| compound | symmetry | system | measured | functional | remark | result |
|---|---|---|---|---|---|---|
| YRe₂SiC | Cmcm, no. 63 | - | - | PET-OMat-S (machine-learned potential) | - | mean atomic volume 15.7 Å³/atom |
| CoNiSi₄ | R3̄m, no. 166 | -2.4% uniaxial strain along [0001], other dimensions held | - | GGA-PBE | - | average DOS within approximately ±0.4 eV of the Fermi level 0.208 states/eV per atom; strain-induced change in total energy 7.721 meV per atom; uniaxial tensile stress (negative in compression) -8.073 GPa |
| K₂TaVO₆ | P4mm, no. 99 | - | - | GGA-PBE | doubtful | average DOS within approximately ±0.2 eV of the Fermi level 0.036 states/eV per atom |
| Nb₂CAs MAX phase | P6₃/mmc, no. 194 | -0.75% biaxial strain in the (0001) plane | - | r²SCAN | - | mean atomic volume 14.2 Å³/atom |
| Be4TeSe7 | F-43m | - | - | GGA-PBE | doubtful | average DOS within approximately ±0.4 eV of the Fermi level 0.571 states/eV per atom |
| Si₂CGe | P3m1, no. 156 | -3.6% uniaxial strain along [0001], other dimensions held | - | LAK | - | calculated VBM–CBM gap 0.00 eV |
| tetragonal LaVO₄ | I4₁/amd, no. 141 | - | - | GGA-PBEsol | - | effective mass of electrons 1.19 m0 |
| tetragonal SrHfO3 | I4/mcm | - | SrHfO3 (orthorhombic perovskite, Pnma): density 7.6 g/cm³ | r²SCAN | - | unit-cell edge length a 5.733 Å; c 8.267 Å; ρ_calc 7.678 g/cm³; mean distance to the closest neighbouring atom 2.179 Å; shortest distance between hafnium and a neighbouring atom 2.067 Å |